Simulation summary

crystal  space group  case  theory  remark  result
Al₄As₃Sb  I4̄2m  Sn_Sb, substitution level 1/4  r2SCAN+D3(BJ)  -  theoretical widest DOS gap near the Fermi level EF 1.037 eV; theoretical occupied-unoccupied gap 0.000 eV
LaScGeO₅  C2/c  Ba_La, substitution level 1/4  DD-r2SCANH  -  theoretical occupied-unoccupied gap 4.068 eV; total spin moment ms of the cell 1 μ_B; maximum local spin moment 0.736 μ_B
Ba2AuS2Br  R-3m  -  GAM  -  electron effective mass 0.60 m0
SnGe3Se3Te  R3m  (11-20) surface, 10.1 Å film  HSE06  -  average nearest-neighbor distance 2.566 Å; height difference between the highest and lowest nuclei in the film 8.557 Å; minimum nearest-neighbour distance 2.400 Å
InGa₂AlSe₄ (indium gallium aluminum selenide)  P3m1  Pb_Al (next to 1 In and 3 Se), substitution level 1/6  rVV10  doubtful  total spin moment ms of the cell 0.213 μ_B; maximum local spin moment 0.024 μ_B
Ba₃TcO₆ (barium technetium oxide)  C2/m  (010)-oriented surface, 9.0 Å thick  PBEsol  -  E_surf 0.77 J m⁻²
MgHg₃S₃Se  R3m  (112̄0)-oriented surface, 10.4 Å thick  WC  -  ionisation energy 5.60 eV
Mo₃VS₆Se₂  P6̄m2  Sb_S (site 2 of 3), substitution level 1/18  rVV10  -  electronic density of states near the Fermi level (within about 0.4 eV) 0.281 states/eV per atom; spin polarization around the Fermi energy -0.70 %; total spin moment ms of the cell 2.779 μ_B; maximum local spin moment 0.883 μ_B
L10 VIr  P4/mmm  Li_V, substitution level 1/16  r²SCAN  -  electronic density of states near the Fermi level (within about 0.4 eV) 1.010 states/eV per atom
Ru2Co5  R-3m  (0001) surface, 14.2 Å film  r²SCAN  -  WF 5.35 eV
Y-Co-Zn compound Y₂CoZn  P4/mmm  v_Zn⁰, 32-atom cell, chemical potentials of the pure elements  PBEsol  -  energy of formation 1.17 eV
SnPt3S8  P-3m1  -  r2SCAN+D3(BJ)-ATM+SOC  -  reciprocal of the direction-averaged inverse hole effective mass 1.275 m0; SnS₂–PtS₂ mixing energy (P3̄m1 endmembers as reference) -10.03 meV per atom